According to r2SCAN, crystalline MoC on amorphous ZrO2 with 2 O/nm² between them (remark: a learned potential made the glass) has a work function of the parted electrode of 5.111 eV and a unrelaxed work of separation of 2.878 J/m². At the r2SCAN level, crystalline MoVN2 on amorphous ZrO2 (remark: a learned potential made the glass) shows a work function of the parted electrode of 3.429 eV and a unrelaxed work of separation of 2.061 J/m². According to r2SCAN, Tl on an a-Al$_2$O$_3$ substrate (remark: a learned potential made the glass) has a work function of the parted electrode of 3.441 eV and a unrelaxed work of separation of 0.296 J/m². At the r2SCAN level, crystalline Zr$_3$Hf on an a-Al$_2$O$_3$ substrate (remark: a learned potential made the glass) shows a work function of the parted electrode of 3.976 eV and a unrelaxed work of separation of 3.940 J/m². At the r2SCAN level, crystalline MoTaN2 on amorphous HfO2 with 4.5 O/nm² between them (remark: a learned potential made the glass) shows a work function of the parted electrode of 5.933 eV. At the r2SCAN level, largely disordered LaW on an a-Al$_2$O$_3$ substrate, interfacial oxygen 2 nm⁻² (remark: a learned potential made the glass) shows a work function of the parted electrode of 2.628 eV and a unrelaxed work of separation of 3.590 J/m². According to r2SCAN, largely disordered AlCd on an a-ZrO$_2$ substrate (remark: a learned potential made the glass) has a work function of the parted electrode of 4.089 eV and a unrelaxed work of separation of 1.628 J/m². At the r2SCAN level, largely disordered Ba on an a-ZrO$_2$ substrate, interfacial oxygen 4.5 nm⁻² (remark: a learned potential made the glass) shows a work function of the parted electrode of 2.625 eV. At the r2SCAN level, TiW on an a-HfO$_2$ substrate (remark: a learned potential made the glass) shows a work function of the parted electrode of 3.527 eV and a unrelaxed work of separation of 3.862 J/m². According to r2SCAN, Al$_3$Ba on an a-Al$_2$O$_3$ substrate (remark: a learned potential made the glass) has a work function of the parted electrode of 2.308 eV and a unrelaxed work of separation of 1.250 J/m². At the r2SCAN level, Mn3La on amorphous ZrO2 (remark: a learned potential made the glass) shows a work function of the parted electrode of 2.722 eV and a unrelaxed work of separation of 2.699 J/m². At the r2SCAN level, largely disordered Pb$_3$Al on an a-ZrO$_2$ substrate, interfacial oxygen 7 nm⁻² (remark: a learned potential made the glass) shows a work function of the parted electrode of 4.657 eV. At the r2SCAN level, Fe$_3$Rh on an a-ZrO$_2$ substrate (remark: a learned potential made the glass) shows a work function of the parted electrode of 4.226 eV and a unrelaxed work of separation of 2.098 J/m². According to r2SCAN, crystalline ZrN on an a-HfO$_2$ substrate, interfacial oxygen 7 nm⁻² (remark: a learned potential made the glass) has a work function of the parted electrode of 4.700 eV. At the r2SCAN level, Lu on amorphous ZrO2 (remark: a learned potential made the glass) shows a work function of the parted electrode of 3.145 eV and a unrelaxed work of separation of 5.141 J/m². According to r2SCAN, Ir$_3$Be on an a-HfO$_2$ substrate (remark: a learned potential made the glass) has a work function of the parted electrode of 4.570 eV and a unrelaxed work of separation of 2.740 J/m². According to r2SCAN, Nb$_3$Ti on an a-ZrO$_2$ substrate (remark: a learned potential made the glass) has a work function of the parted electrode of 3.801 eV and a unrelaxed work of separation of 3.596 J/m². According to r2SCAN, crystalline Nb$_3$Mo on an a-Al$_2$O$_3$ substrate (remark: a learned potential made the glass) has a work function of the parted electrode of 4.445 eV and a unrelaxed work of separation of 2.999 J/m². According to r2SCAN, crystalline W3V on amorphous Al2O3 with 2 O/nm² between them (remark: a learned potential made the glass) has a work function of the parted electrode of 4.849 eV and a unrelaxed work of separation of 1.812 J/m². According to r2SCAN, crystalline VWC$_2$ on an a-HfO$_2$ substrate, interfacial oxygen 7 nm⁻² (remark: a learned potential made the glass) has a work function of the parted electrode of 5.732 eV. At the r2SCAN level, crystalline Mo3TaN4 on amorphous HfO2 with 2 O/nm² between them (remark: a learned potential made the glass) shows a work function of the parted electrode of 4.806 eV and a unrelaxed work of separation of 3.480 J/m². According to r2SCAN, crystalline VAlN$_2$ on an a-ZrO$_2$ substrate, interfacial oxygen 2 nm⁻² (remark: a learned potential made the glass) has a work function of the parted electrode of 4.946 eV and a unrelaxed work of separation of 4.366 J/m². At the r2SCAN level, largely disordered TlW on amorphous ZrO2 with 7 O/nm² between them (remark: a learned potential made the glass) shows a work function of the parted electrode of 4.187 eV. At the r2SCAN level, HfTi on amorphous Al2O3 (remark: a learned potential made the glass) shows a work function of the parted electrode of 3.528 eV and a unrelaxed work of separation of 4.094 J/m².